DFT results

## Co2Pd2PtMn4 (space group C2/m)
DFT (r2SCAN) results
remark: doubtful: it includes the strain energy of another functional's geometry
E_mix (ref. Co2Pd3Mn4 and Co2Pt3Mn4, both C2/m): -14.38 meV per atom